According to r2SCAN, neutral antisite mercury on the sulfur sublattice (HgS) in ordered Cd0.5Hg0.5S (space group P-4m2, no. 115) (32-atom cell) has a mean outward shift of the defect site's first shell of neighbours of 0.251 Å and a largest shift of a host atom of 0.552 Å.

At the r2SCAN level, the neutral tin vacancy (VSn) in ordered Sn0.25Ge0.75 (space group P3m1, no. 156) (36-atom cell) shows a mean outward shift of the defect site's first shell of neighbours of -0.436 Å and a largest shift of a host atom of 0.553 Å.

At the r2SCAN level, the neutral barium vacancy (VBa) in cubic perovskite BaMoO3 (40-atom cell) (remark: doubtful: the cell's symmetry or starting geometry may have kept it from a lower structure) shows a mean outward shift of the defect site's first shell of neighbours of 0.005 Å and a largest shift of a host atom of 0.062 Å.

According to PBE+D3(BJ), the neutral oxygen vacancy (VO) (next to 3 W) in ordered W0.5Mo0.5O2 (space group P-6m2, no. 187) (24-atom cell) has a mean outward shift of the defect site's first shell of neighbours of -0.015 Å and a largest shift of a host atom of 0.018 Å.

At the PBEsol level, neutral antisite lutetium on the nickel sublattice (LuNi) in half-Heusler LuNiBi (space group F-43m, no. 216) (24-atom cell) shows a mean outward shift of the defect site's first shell of neighbours of 0.203 Å and a largest shift of a host atom of 0.337 Å.

At the rev-vdW-DF2 level, the neutral lead vacancy (VPb) in PbCdBr4 (space group P2/m, no. 10) (24-atom cell) shows a mean outward shift of the defect site's first shell of neighbours of -0.043 Å and a largest shift of a host atom of 0.210 Å.

At the PBE+D3(BJ) level, a neutral Se vacancy (site 5 of 7) in Ga8TeSe7 (space group P3m1) (48-atom cell) shows a mean outward shift of the defect site's first shell of neighbours of -0.375 Å and a largest shift of a host atom of 0.375 Å.

At the r2SCAN level, the neutral rhenium vacancy (VRe) in ZrReSi (space group P31m, no. 157) (27-atom cell) shows a mean outward shift of the defect site's first shell of neighbours of -0.016 Å and a largest shift of a host atom of 0.120 Å.

At the PBEsol level, neutral antisite lanthanum on the yttrium sublattice (LaY) in LaYAl2O6 (space group R32, no. 155) (40-atom cell) shows a mean outward shift of the defect site's first shell of neighbours of 0.111 Å and a largest shift of a host atom of 0.111 Å.

According to PBEsol, the neutral nitrogen vacancy (VN) (next to 3 Ge) in ordered Ge2.5Si0.5N4 (space group I-4, no. 82) (28-atom cell) has a mean outward shift of the defect site's first shell of neighbours of -0.115 Å and a largest shift of a host atom of 0.206 Å.

According to PBEsol, neutral antisite selenium on the carbon sublattice (SeC) in MgPbCSe (space group R3m, no. 160) (28-atom cell) has a mean outward shift of the defect site's first shell of neighbours of 0.328 Å and a largest shift of a host atom of 0.403 Å.

At the PBEsol level, the neutral tantalum vacancy (VTa) in BaTa3O6 (space group Cm, no. 8) (30-atom cell) shows a mean outward shift of the defect site's first shell of neighbours of 0.303 Å and a largest shift of a host atom of 0.586 Å.

At the PBEsol level, the neutral oxygen vacancy (VO) (site 3 of 3) in silicon dioxide (SiO2) (space group Ima2, no. 46) (36-atom cell) shows a mean outward shift of the defect site's first shell of neighbours of -0.355 Å and a largest shift of a host atom of 0.363 Å.

According to r2SCAN, the neutral manganese vacancy (VMn) in CdMnSe2 (space group Cm, no. 8) (32-atom cell) has a mean outward shift of the defect site's first shell of neighbours of 0.045 Å and a largest shift of a host atom of 0.238 Å.

According to PBEsol, the neutral selenium vacancy (VSe) (next to 3 Ge and 3 Se) in GeSb2Se4 (space group R-3m, no. 166) (28-atom cell) has a mean outward shift of the defect site's first shell of neighbours of -0.084 Å and a largest shift of a host atom of 0.850 Å.

At the r2SCAN level, the neutral silicon vacancy (VSi) in disodium metasilicate (Na2SiO3) (space group Cm, no. 8) (36-atom cell) shows a mean outward shift of the defect site's first shell of neighbours of -0.214 Å and a largest shift of a host atom of 1.486 Å.